Calculations on a C atom (in a molecule with no bond to the surface; bonded to 3 H and C; one of 2 alike) of intact adsorbed Hf(MeCp)2Me(OMe) on hydroxylated α-Al2O3(0001), with 15.3 bridging OH per nm² (coverage 0.73 per nm²) with r2SCAN ΔSCF on r2SCAN+rVV10 geometries (remark: not checked against measurements) yield a core-level C 1s binding-energy shift (relative to C bonded to 3 H and C in gaseous Hf(MeCp)2Me(OMe)) of -1.01 eV, an initial-state part of the C 1s shift (relative to C bonded to 3 H and C in gaseous Hf(MeCp)2Me(OMe)) of -0.25 eV and a final-state (screening) part of the C 1s shift (relative to C bonded to 3 H and C in gaseous Hf(MeCp)2Me(OMe)) of -0.76 eV. With r2SCAN on HSE06 geometries, we obtain for the complex formed by a lanthanum-on-zirconium substitution and a lanthanum-on-zirconium substitution (LaZr–LaZr) in zircon (ZrSiO₄) (charge -1, spin 1/2, about Cs symmetry, nucleus: La with 8 O at 2.27 to 2.49 Å, part of the defect, 2.39 Å from the atom with the most spin) (remark: the isotropic part lacks core polarization) an isotropic part of the ¹³⁹La hyperfine tensor of 2.87 MHz and a ¹³⁹La dipolar hyperfine term A_dip (A∥ = A_iso + 2A_dip) of 37.6 MHz. With HISS, we obtain for Ge on Si's site next to interstitial Na in alpha-quartz SiO2 (space group P3221) (net spin 0 μB at charge +1 and 1 μB at charge 0, in a metastable form at charge +1) (remark: one charge is never the lowest (negative U); this method missed its lab check) a trap level Et − Ev (1+/0) of 6.64 eV and a trap depth Ec − Et (1+/0) of 2.33 eV. Calculations on a carbon-on-oxygen substitution (CO) in m-zirconium oxide (at the O site with 3 Zr neighbors (average distance 2.09 Å), spin moment 1 μB in the +5 charge state and 0 μB in the +4 charge state, with the +5 charge state in a metastable structure) with HISS (remark: it has rearranged away from the named sites; one charge is never the lowest (negative U); such values missed their lab check) yield an E_rel (q = +5, from the q = +4 geometry) of 2.40 eV and an E_rel (q = +4, from the q = +5 geometry) of 1.85 eV. Calculations on F on O's site in amorphous InGaZnO4 (cooled at 3 K/ps) (at an O site originally bonded to Ga at 1.85 Å, Zn at 1.96 Å, In at 2.16 Å, In at 2.38 Å) with HSE06 (relaxed in HSE06) (remark: a learned potential made the glass; not checked against measurements; one site in one model) yield a Fermi level, counted upwards from the conduction band minimum, at which the ion takes two electrons and parts into a neutral O vacancy and a distant ion (charge +1) of 0.24 eV. With r²SCAN, we obtain for an In atom (bonded to 5 O; 3.25 Å from the defect) at an O vacancy holding one H (charge +1; as H on metal; the missing O was bonded to 3 In; nearest metals In at 2.0 Å, In at 2.5 Å, In at 3.2 Å, In at 3.3 Å and Ga at 3.5 Å) in amorphous oxide with a metal composition of In:Ga:Zn = 3:2:1 (remark: such values missed their lab check, which had only other elements; a learned potential made the glass) a ¹¹⁵In NMR quadrupolar coupling parameter C_Q of 364 MHz and a ηQ of 0.06. With r2SCAN ΔSCF on r2SCAN+rVV10 geometries, we obtain for a C atom (in C6H18HfN3; bonded to 3 H and N; C-N 1.45 Å) of the adsorbed product of the step Hf(NMe2)4 → Hf(NMe2)3* + NMe2* on pristine Rh(111) (surface concentration Γ = 1.01 nm⁻²) (remark: not checked against measurements; the product may have lower forms; the hole is probably overscreened in this small cell) a core-level C 1s binding-energy shift (relative to C bonded to 3 H and N in gaseous Hf(NMe2)4, a mean over 8 such atoms, after adding the adsorbate-free surface's work function) of -0.14 eV and a final-state (screening) part of the C 1s shift (relative to C bonded to 3 H and N in gaseous Hf(NMe2)4, a mean over 8 such atoms, after adding the adsorbate-free surface's work function) of -1.70 eV. With ωB97X-D3(BJ), we obtain for the gas-phase proton-transfer reaction Pt(CH₂CHCH₂)₂ + HI → Pt(CH₂CHCH₂)I + CH₃CHCH₂ a molar entropy of the transition structure for elementary step 2 of 2 on the singlet PES relative to the separated reactants (298 K, 1 bar) of -124.7 J/(mol K) and a ZPE contribution to ΔH‡ referenced to infinitely separated reactants (singlet channel, step 2 of 2) of 5.9 kJ/mol. Calculations on a freestanding 1.47 nm (100) film of Cu-Al compound Cu₃Al (space group Pmmn, orthorhombic) ([010] transport at 300 K, 7 atomic layers, axes labelled so that a is shorter than b) with RPBE on rescaled r2SCAN geometries (remark: not checked against measurements) yield a G_ball/W of 16.8 G₀/nm, a ballistic conductance per unit area of 0.869 ×10¹⁵ S/m², a ratio of ballistic conductance per cross-sectional area to that of the bulk of 0.912 and an electrical conductivity normalized to the bulk value for the same constant relaxation time of 0.785. With PBEsol on HSE06 geometries, we obtain for the complex formed by an yttrium-on-hafnium substitution and an indium-on-hafnium substitution (YHf–InHf) in monoclinic hafnium dioxide (space group P2₁/c, monoclinic) (charge -1, spin 1/2, about C1 symmetry, nucleus: Hf with 7 O at 2.06 to 2.16 Å, 2.1 Å from the atom with the most spin) (remark: this charge is never the stable one) a spin density integrated over the atom's Voronoi cell of -0.014 electrons. Calculations on an In atom (bonded to 5 O; to 6 O without the defect; 3.31 Å from the defect) at an O vacancy (charge +2; the missing O was bonded to 4 Zn; nearest metals Zn at 2.0 Å, Zn at 2.4 Å, Zn at 2.8 Å, Zn at 2.8 Å and Zn at 3.1 Å) in amorphous indium zinc oxide with an atomic In:Zn ratio of 1:2 with r²SCAN (remark: not checked against measurements; a learned potential made the glass; includes a lasting rearrangement of the glass; without the cell's charged background, about 0.2 eV higher per unit of positive charge; with the core hole its sign may differ) yield an initial-state In 1s core-level binding energy shift relative to the In average in the defect-free film of 0.44 eV and an initial-state chemical shift of the In 1s XPS binding energy from the same atom's defect-free value of 0.38 eV. With HSE, we obtain for a near-interface oxygen vacancy in the a-Al₂O₃/ZnO(112̄0) stack (3.8 Å into the ZnO from interface 1, at a site bonded to 4 Zn, Fermi level at the VBM of ZnO, against O2 molecules) (remark: one site in one model; not checked against measurements) a defect formation energy in charge state +2 of 0.54 eV, a defect formation energy in charge state +1 of 2.59 eV and a defect formation energy in charge state 0 of 3.98 eV. Calculations on one impact of a neutral 50 eV Ar atom on bare Si(111), with adatoms and rest atoms (2×2) (straight down the normal, aimed 1.28 Å off the Si atom sitting 1.3 Å below the top and 1.35 Å off the Si atom sitting 1.8 Å below the top, slab at 0 K) with r2SCAN molecular dynamics (remark: not checked against measurements; not converged with the k-mesh; one trajectory, not a mean) yield a relaxed depth of the Ar that stays, relative to the highest host atom, positive downward of 3.8 angstrom, a distance from the Ar that stays to the nearest Si atom (after relaxing) of 2.86 Å, a count of broken slab bonds among the remaining atoms after relaxation of 8 and a newly formed bond count in the slab among the atoms that remain, after relaxation of 9. With rev-vdW-DF2, we obtain for the elementary reaction cyclo[C(CH₃)CH₂CH₂CH₂CH]_ads → cyclo[C(CH₃)CH₂CH₂CHCH]_ads + H_ads over Si-terminated ZrSi₂(021) (axis setting c < a < b) (remark: not checked against measurements) a surface reaction energy ΔE, each adsorbate in its own cell of -0.18 eV. Calculations on gaseous MoO2(OOH)I with ωB97X-D3(BJ) yield a molecular dipole moment of 2.54 D. Calculations on wurtzite AlN with Y on 8.33% of the cation sites ((0001) film at -2% biaxial strain, one quasi-random Al44Y4N48 cell, uniform polarization reversal through the layered hexagonal structure) with LDA (remark: the same calculation in r2SCAN+rVV10 missed its lab check; real films switch at far lower fields) yield an intrinsic coercive field for forward switching, from the steepest slope of the energy path of 43.2 MV/cm and an intrinsic coercive field for backward switching, from the steepest slope of the energy path of 43.1 MV/cm.